First-principles data

ScZr3P2 (I4mm); PET-OMAD-S (machine-learned potential); ΔHf -1.1 eV atom⁻¹